Within r2SCAN with a full core hole, an O atom (neighbours Ga at 1.90 Å (which has 4 O), In at 2.02 Å (4 O), In at 2.07 Å (5 O)) in amorphous InGaZnO4 of low density (4.75 g/cm³) (defect-free, quenched sample 8, 1 eV broadening, energy scale calibrated to ZnO's measured peak) (remark: such values missed their lab check; a learned potential made the glass) is found to have an onset of the O K-edge absorption (where the cross-section reaches 0.25 Mb) of 531.84 eV, a centroid of the O K-edge absorption (over 528 to 548 eV) of 538.69 eV, a peak energy of the O K-edge absorption (1st of 4 peaks) of 533.3 eV, a peak energy of the O K-edge absorption (2nd of 4 peaks) of 536.5 eV, a peak energy of the O K-edge absorption (3rd of 4 peaks) of 542.2 eV and a peak energy of the O K-edge absorption (4th of 4 peaks) of 544.7 eV.
An O atom (neighbours Zn at 1.92 Å (which has 4 O), Zn at 1.94 Å (5 O), In at 2.12 Å (5 O), In at 2.23 Å (6 O)) in amorphous In-Zn mixed oxide with a molar In-to-Zn ratio of 1:3 (no defects, quench #7, broadening = 1 eV, energy calibrated to expt. ZnO peak) was studied in r2SCAN with half a core hole (remark: such values missed their lab check; a learned potential made the glass), where its onset of the O K-edge absorption (where the cross-section reaches 0.25 Mb) equals 531.89 eV, its centroid of the O K-edge absorption (over 528 to 548 eV) equals 538.89 eV, its peak energy of the O K-edge absorption (1st of 2 peaks) equals 534.9 eV and its peak energy of the O K-edge absorption (2nd of 2 peaks) equals 537.9 eV.
An O atom (neighbours Ga at 1.85 Å (which has 4 O), Ga at 1.86 Å (4 O), In at 2.16 Å (6 O)) in a-InGaZnO (In:Ga:Zn = 1:2:1) (no defects, quench #7, broadening = 1 eV, energy calibrated to expt. ZnO peak) was studied in r2SCAN with a full core hole (remark: such values missed their lab check; a learned potential made the glass), where its onset of the O K-edge absorption (where the cross-section reaches 0.25 Mb) equals 532.60 eV, its centroid of the O K-edge absorption (over 528 to 548 eV) equals 538.36 eV, its peak energy of the O K-edge absorption (1st of 2 peaks) equals 534.0 eV and its peak energy of the O K-edge absorption (2nd of 2 peaks) equals 537.5 eV.
An O atom (neighbours Zn at 1.93 Å (which has 4 O), Zn at 1.98 Å (4 O), Zn at 1.99 Å (3 O), Zn at 2.23 Å (4 O); 3.94 Å from the defect) at an O vacancy (charge +2; the missing O was bonded to 4 Zn; nearest metals Zn at 2.0 Å, Zn at 2.2 Å, Zn at 2.6 Å, Zn at 2.9 Å and Zn at 3.3 Å) in amorphous Ga-Zn oxide (Ga:Zn = 1:5) (1 eV broadening, energy scale calibrated to ZnO's measured peak) was studied in r2SCAN with a full core hole (remark: such values missed their lab check; a learned potential made the glass), where its onset of the O K-edge absorption (where the cross-section reaches 0.25 Mb) equals 531.77 eV, its centroid of the O K-edge absorption (over 528 to 548 eV) equals 538.76 eV, its peak energy of the O K-edge absorption (1st of 5 peaks) equals 533.1 eV, its peak energy of the O K-edge absorption (2nd of 5 peaks) equals 535.9 eV, its peak energy of the O K-edge absorption (3rd of 5 peaks) equals 538.5 eV and its peak energy of the O K-edge absorption (4th of 5 peaks) equals 541.4 eV.
Within r2SCAN with a full core hole, an O atom (of a hydroxyl; neighbours Zn at 1.98 Å (which has 4 O), Zn at 2.00 Å (4 O), Zn at 2.13 Å (4 O); H at 0.968 Å; 0.97 Å from the defect) at interstitial H (charge +1; as a hydroxyl; nearest metals Zn at 2.5 Å, Zn at 2.5 Å, Zn at 2.6 Å, Zn at 2.7 Å and Zn at 2.8 Å) in amorphous In-Zn mixed oxide with a molar In-to-Zn ratio of 1:5 (spectral broadening 1 eV, measured ZnO peak used as the energy calibration standard) (remark: such values missed their lab check; a learned potential made the glass; includes a lasting rearrangement of the glass) is found to have an onset of the O K-edge absorption (where the cross-section reaches 0.25 Mb) of 533.21 eV, a centroid of the O K-edge absorption (over 528 to 548 eV) of 539.48 eV, a peak energy of the O K-edge absorption (1st of 3 peaks) of 536.5 eV, a peak energy of the O K-edge absorption (2nd of 3 peaks) of 538.7 eV and a peak energy of the O K-edge absorption (3rd of 3 peaks) of 542.6 eV.
An O atom (neighbours Ga at 1.95 Å (which has 5 O), Ga at 2.10 Å (5 O), In at 2.14 Å (5 O), In at 2.17 Å (6 O); 2.45 Å from the defect) at an O vacancy (charge 0; the missing O was bonded to 1 In, 2 Ga and 1 Zn; nearest metals Ga at 1.5 Å, Zn at 1.7 Å, Ga at 2.3 Å, In at 2.3 Å and Ga at 3.5 Å) in a-InGaZnO (In:Ga:Zn = 1:4:1) (spectral broadening 1 eV, measured ZnO peak used as the energy calibration standard) was studied in r2SCAN with half a core hole (remark: such values missed their lab check; a learned potential made the glass), where its onset of the O K-edge absorption (where the cross-section reaches 0.25 Mb) equals 531.92 eV, its centroid of the O K-edge absorption (over 528 to 548 eV) equals 539.19 eV, its peak energy of the O K-edge absorption (1st of 4 peaks) equals 533.6 eV, its peak energy of the O K-edge absorption (2nd of 4 peaks) equals 538.1 eV, its peak energy of the O K-edge absorption (3rd of 4 peaks) equals 541.5 eV and its peak energy of the O K-edge absorption (4th of 4 peaks) equals 545.7 eV.
Within r2SCAN with half a core hole, an O atom (neighbours Ga at 1.79 Å (which has 4 O), Zn at 1.94 Å (5 O), Ga at 1.97 Å (6 O)) in amorphous Ga-Zn oxide (Ga:Zn = 5:1) (defect-free, quenched sample 3, 1 eV broadening, energy scale calibrated to ZnO's measured peak) (remark: such values missed their lab check; a learned potential made the glass) is found to have an onset of the O K-edge absorption (where the cross-section reaches 0.25 Mb) of 532.24 eV, a centroid of the O K-edge absorption (over 528 to 548 eV) of 539.33 eV, a peak energy of the O K-edge absorption (1st of 4 peaks) of 535.5 eV, a peak energy of the O K-edge absorption (2nd of 4 peaks) of 537.8 eV, a peak energy of the O K-edge absorption (3rd of 4 peaks) of 539.9 eV and a peak energy of the O K-edge absorption (4th of 4 peaks) of 541.7 eV.
Within r2SCAN with half a core hole, an O atom (neighbours Ga at 1.82 Å (which has 4 O), Ga at 1.89 Å (5 O), Zn at 1.97 Å (5 O)) in a-InGaZnO (In:Ga:Zn = 1:3:2) (no defects, quench #6, broadening = 1 eV, energy calibrated to expt. ZnO peak) (remark: such values missed their lab check; a learned potential made the glass) is found to have an onset of the O K-edge absorption (where the cross-section reaches 0.25 Mb) of 532.48 eV, a centroid of the O K-edge absorption (over 528 to 548 eV) of 539.52 eV, a peak energy of the O K-edge absorption (1st of 2 peaks) of 534.8 eV and a peak energy of the O K-edge absorption (2nd of 2 peaks) of 542.8 eV.
Within r2SCAN with a full core hole, an O atom (of a hydroxyl; neighbours Zn at 2.06 Å (which has 4 O), In at 2.23 Å (6 O), In at 2.28 Å (5 O); H at 0.982 Å; 0.98 Å from the defect) at interstitial H (charge +1; as a hydroxyl; nearest metals In at 2.4 Å, Zn at 2.5 Å, In at 2.6 Å, Zn at 2.9 Å and In at 3.2 Å) in amorphous In-Zn oxide (In:Zn = 5:1) (1 eV broadening, energy scale calibrated to ZnO's measured peak) (remark: such values missed their lab check; a learned potential made the glass) is found to have an onset of the O K-edge absorption (where the cross-section reaches 0.25 Mb) of 533.34 eV, a centroid of the O K-edge absorption (over 528 to 548 eV) of 539.37 eV, a peak energy of the O K-edge absorption (1st of 2 peaks) of 536.1 eV and a peak energy of the O K-edge absorption (2nd of 2 peaks) of 545.7 eV.
Within r2SCAN with a full core hole, an O atom (neighbours Ga at 1.94 Å (which has 5 O), Ga at 2.03 Å (6 O), In at 2.16 Å (5 O), In at 2.36 Å (6 O)) in amorphous In-Ga oxide (In:Ga = 1:2) (defect-free, quenched sample 7, 1 eV broadening, energy scale calibrated to ZnO's measured peak) (remark: such values missed their lab check; a learned potential made the glass) is found to have an onset of the O K-edge absorption (where the cross-section reaches 0.25 Mb) of 532.01 eV, a centroid of the O K-edge absorption (over 528 to 548 eV) of 538.47 eV, a peak energy of the O K-edge absorption (1st of 3 peaks) of 534.8 eV, a peak energy of the O K-edge absorption (2nd of 3 peaks) of 538.5 eV and a peak energy of the O K-edge absorption (3rd of 3 peaks) of 546.8 eV.
Within r2SCAN with half a core hole, an O atom (of a hydroxyl; neighbours Ga at 1.86 Å (which has 4 O), Zn at 1.95 Å (4 O); H at 0.973 Å; 0.97 Å from the defect) at interstitial H (charge +1; as a hydroxyl; nearest metals Ga at 2.4 Å, Zn at 2.6 Å, Zn at 2.9 Å, Ga at 3.2 Å and Zn at 3.2 Å) in amorphous Ga-Zn mixed oxide with a molar Ga-to-Zn ratio of 1:1 (spectral broadening 1 eV, measured ZnO peak used as the energy calibration standard) (remark: such values missed their lab check; a learned potential made the glass; includes a lasting rearrangement of the glass) is found to have an onset of the O K-edge absorption (where the cross-section reaches 0.25 Mb) of 534.71 eV, a centroid of the O K-edge absorption (over 528 to 548 eV) of 540.39 eV, a peak energy of the O K-edge absorption (1st of 2 peaks) of 538.9 eV and a peak energy of the O K-edge absorption (2nd of 2 peaks) of 545.5 eV.
An O atom (of a hydroxyl; neighbours In at 2.25 Å (which has 6 O), In at 2.27 Å (6 O), In at 2.28 Å (6 O); H at 0.983 Å; 0.98 Å from the defect) at interstitial H (charge +1; as a hydroxyl; nearest metals In at 2.8 Å, In at 2.9 Å, In at 2.9 Å, In at 3.0 Å and In at 3.0 Å) in a-InGaZnO (In:Ga:Zn = 10:1:1) (spectral broadening 1 eV, measured ZnO peak used as the energy calibration standard) was studied in r2SCAN with a full core hole (remark: such values missed their lab check; a learned potential made the glass; includes a lasting rearrangement of the glass), where its onset of the O K-edge absorption (where the cross-section reaches 0.25 Mb) equals 533.37 eV, its centroid of the O K-edge absorption (over 528 to 548 eV) equals 539.42 eV, its peak energy of the O K-edge absorption (1st of 3 peaks) equals 534.8 eV, its peak energy of the O K-edge absorption (2nd of 3 peaks) equals 537.9 eV and its peak energy of the O K-edge absorption (3rd of 3 peaks) equals 543.4 eV.
Within r2SCAN with half a core hole, an O atom (neighbours Ga at 1.95 Å (which has 5 O), In at 2.14 Å (5 O), In at 2.16 Å (6 O), In at 2.20 Å (6 O)) in amorphous In-Ga-Zn oxide (In:Ga:Zn = 4:1:1) (defect-free, quenched sample 5, 1 eV broadening, energy scale calibrated to ZnO's measured peak) (remark: such values missed their lab check; a learned potential made the glass) is found to have an onset of the O K-edge absorption (where the cross-section reaches 0.25 Mb) of 532.09 eV, a centroid of the O K-edge absorption (over 528 to 548 eV) of 538.91 eV, a peak energy of the O K-edge absorption (1st of 3 peaks) of 533.8 eV, a peak energy of the O K-edge absorption (2nd of 3 peaks) of 535.3 eV and a peak energy of the O K-edge absorption (3rd of 3 peaks) of 540.5 eV.
An O atom (neighbours Ga at 1.83 Å (which has 4 O), Zn at 1.93 Å (4 O), Zn at 2.02 Å (4 O), Zn at 2.19 Å (5 O)) in a-InGaZnO (In:Ga:Zn = 2:3:1) (no defects, quench #2, broadening = 1 eV, energy calibrated to expt. ZnO peak) was studied in LAK with a full core hole on r2SCAN geometries (remark: such values missed their lab check; a learned potential made the glass), where its onset of the O K-edge absorption (where the cross-section reaches 0.25 Mb) equals 532.62 eV, its centroid of the O K-edge absorption (over 528 to 548 eV) equals 538.31 eV, its peak energy of the O K-edge absorption (1st of 2 peaks) equals 535.3 eV and its peak energy of the O K-edge absorption (2nd of 2 peaks) equals 543.3 eV.
Within r2SCAN with half a core hole, an O atom (neighbours Zn at 1.95 Å (which has 4 O), Zn at 2.00 Å (4 O), In at 2.06 Å (6 O), In at 2.31 Å (5 O)) in amorphous In-Zn mixed oxide with a molar In-to-Zn ratio of 1:2 (no defects, quench #1, broadening = 1 eV, energy calibrated to expt. ZnO peak) (remark: such values missed their lab check; a learned potential made the glass) is found to have an onset of the O K-edge absorption (where the cross-section reaches 0.25 Mb) of 531.15 eV, a centroid of the O K-edge absorption (over 528 to 548 eV) of 538.88 eV, a peak energy of the O K-edge absorption (1st of 2 peaks) of 533.3 eV and a peak energy of the O K-edge absorption (2nd of 2 peaks) of 540.5 eV.
An O atom (neighbours In at 2.04 Å (which has 4 O), In at 2.14 Å (6 O), In at 2.22 Å (6 O)) in amorphous In-Ga oxide (In:Ga = 2:1) (defect-free, quenched sample 6, rearranged to a lower form, 1 eV broadening, energy scale calibrated to ZnO's measured peak) was studied in r2SCAN with a full core hole (remark: such values missed their lab check; a learned potential made the glass), where its onset of the O K-edge absorption (where the cross-section reaches 0.25 Mb) equals 530.90 eV, its centroid of the O K-edge absorption (over 528 to 548 eV) equals 538.22 eV, its peak energy of the O K-edge absorption (1st of 3 peaks) equals 532.6 eV, its peak energy of the O K-edge absorption (2nd of 3 peaks) equals 539.0 eV and its peak energy of the O K-edge absorption (3rd of 3 peaks) equals 544.5 eV.
An O atom (neighbours Ga at 1.83 Å (which has 4 O), Ga at 1.85 Å (4 O), Zn at 1.97 Å (4 O)) in amorphous Ga-Zn mixed oxide with a molar Ga-to-Zn ratio of 2:1 (no defects, quench #5, broadening = 1 eV, energy calibrated to expt. ZnO peak) was studied in r2SCAN with half a core hole (remark: such values missed their lab check; a learned potential made the glass), where its onset of the O K-edge absorption (where the cross-section reaches 0.25 Mb) equals 533.07 eV, its centroid of the O K-edge absorption (over 528 to 548 eV) equals 539.20 eV and its peak energy of the O K-edge absorption (the only peak) equals 538.0 eV.
Within r2SCAN with a full core hole, an O atom (neighbours Ga at 1.98 Å (which has 5 O), In at 2.11 Å (5 O), In at 2.20 Å (6 O), In at 2.32 Å (6 O)) in a-InGaZnO (In:Ga:Zn = 2:1:1) (no defects, quench #8, broadening = 1 eV, energy calibrated to expt. ZnO peak) (remark: such values missed their lab check; a learned potential made the glass) is found to have an onset of the O K-edge absorption (where the cross-section reaches 0.25 Mb) of 531.86 eV, a centroid of the O K-edge absorption (over 528 to 548 eV) of 538.60 eV, a peak energy of the O K-edge absorption (1st of 2 peaks) of 533.4 eV and a peak energy of the O K-edge absorption (2nd of 2 peaks) of 539.3 eV.
An O atom (neighbours Zn at 2.00 Å (which has 4 O), Zn at 2.01 Å (4 O), In at 2.15 Å (6 O), Zn at 2.20 Å (5 O)) in amorphous In-Zn mixed oxide with a molar In-to-Zn ratio of 2:1 (no defects, quench #2, broadening = 1 eV, energy calibrated to expt. ZnO peak) was studied in r2SCAN with half a core hole (remark: such values missed their lab check; a learned potential made the glass), where its onset of the O K-edge absorption (where the cross-section reaches 0.25 Mb) equals 531.61 eV, its centroid of the O K-edge absorption (over 528 to 548 eV) equals 538.41 eV, its peak energy of the O K-edge absorption (1st of 4 peaks) equals 534.5 eV, its peak energy of the O K-edge absorption (2nd of 4 peaks) equals 537.7 eV, its peak energy of the O K-edge absorption (3rd of 4 peaks) equals 541.0 eV and its peak energy of the O K-edge absorption (4th of 4 peaks) equals 546.1 eV.
Within r2SCAN with half a core hole, an O atom (of a hydroxyl; neighbours Ga at 1.90 Å (which has 4 O), Ga at 2.06 Å (5 O); H at 0.977 Å; 0.98 Å from the defect) at interstitial H (charge +1; as a hydroxyl; nearest metals Ga at 2.4 Å, Ga at 2.6 Å, Ga at 2.9 Å, Ga at 2.9 Å and In at 3.1 Å) in amorphous In-Ga mixed oxide with a molar In-to-Ga ratio of 1:5 (spectral broadening 1 eV, measured ZnO peak used as the energy calibration standard) (remark: such values missed their lab check; a learned potential made the glass; includes a lasting rearrangement of the glass) is found to have an onset of the O K-edge absorption (where the cross-section reaches 0.25 Mb) of 534.44 eV, a centroid of the O K-edge absorption (over 528 to 548 eV) of 540.19 eV, a peak energy of the O K-edge absorption (1st of 3 peaks) of 538.6 eV, a peak energy of the O K-edge absorption (2nd of 3 peaks) of 541.0 eV and a peak energy of the O K-edge absorption (3rd of 3 peaks) of 545.0 eV.
An O atom (neighbours Zn at 1.97 Å (which has 4 O), In at 2.03 Å (5 O), In at 2.13 Å (6 O)) in a-InGaZnO (In:Ga:Zn = 2:1:3) (no defects, quench #6, broadening = 1 eV, energy calibrated to expt. ZnO peak) was studied in r2SCAN with half a core hole (remark: such values missed their lab check; a learned potential made the glass), where its onset of the O K-edge absorption (where the cross-section reaches 0.25 Mb) equals 531.05 eV, its centroid of the O K-edge absorption (over 528 to 548 eV) equals 538.45 eV, its peak energy of the O K-edge absorption (1st of 2 peaks) equals 534.0 eV and its peak energy of the O K-edge absorption (2nd of 2 peaks) equals 539.5 eV.
Within r2SCAN with a full core hole, an O atom (neighbours Zn at 1.89 Å (which has 4 O), Zn at 1.91 Å (4 O), In at 2.03 Å (6 O)) in a-InGaZnO (In:Ga:Zn = 1:1:2) (no defects, quench #5, broadening = 1 eV, energy calibrated to expt. ZnO peak) (remark: such values missed their lab check; a learned potential made the glass) is found to have an onset of the O K-edge absorption (where the cross-section reaches 0.25 Mb) of 531.71 eV, a centroid of the O K-edge absorption (over 528 to 548 eV) of 538.66 eV, a peak energy of the O K-edge absorption (1st of 5 peaks) of 533.7 eV, a peak energy of the O K-edge absorption (2nd of 5 peaks) of 536.2 eV, a peak energy of the O K-edge absorption (3rd of 5 peaks) of 538.3 eV and a peak energy of the O K-edge absorption (4th of 5 peaks) of 540.5 eV.
Within LAK with a full core hole on r2SCAN geometries, an O atom (neighbours Ga at 1.88 Å (which has 4 O), Ga at 1.91 Å (5 O), In at 2.16 Å (5 O)) in amorphous In-Ga oxide (In:Ga = 1:1) (defect-free, quenched sample 5, 1 eV broadening, energy scale calibrated to ZnO's measured peak) (remark: such values missed their lab check; a learned potential made the glass) is found to have an onset of the O K-edge absorption (where the cross-section reaches 0.25 Mb) of 532.33 eV, a centroid of the O K-edge absorption (over 528 to 548 eV) of 538.59 eV, a peak energy of the O K-edge absorption (1st of 4 peaks) of 534.2 eV, a peak energy of the O K-edge absorption (2nd of 4 peaks) of 538.0 eV, a peak energy of the O K-edge absorption (3rd of 4 peaks) of 539.6 eV and a peak energy of the O K-edge absorption (4th of 4 peaks) of 541.4 eV.
An O atom (of a hydroxyl; neighbours Ga at 1.86 Å (which has 4 O), In at 2.09 Å (6 O); H at 1.034 Å; 1.03 Å from the defect) at interstitial H (charge +1; as a hydroxyl; nearest metals Ga at 2.5 Å, Ga at 2.5 Å, In at 2.6 Å, Ga at 2.7 Å and In at 3.1 Å) in amorphous In-Ga-Zn oxide (In:Ga:Zn = 2:2:1) (1 eV broadening, energy scale calibrated to ZnO's measured peak) was studied in r2SCAN with a full core hole (remark: such values missed their lab check; a learned potential made the glass), where its onset of the O K-edge absorption (where the cross-section reaches 0.25 Mb) equals 533.38 eV, its centroid of the O K-edge absorption (over 528 to 548 eV) equals 539.79 eV, its peak energy of the O K-edge absorption (1st of 4 peaks) equals 534.7 eV, its peak energy of the O K-edge absorption (2nd of 4 peaks) equals 537.4 eV, its peak energy of the O K-edge absorption (3rd of 4 peaks) equals 540.3 eV and its peak energy of the O K-edge absorption (4th of 4 peaks) equals 542.9 eV.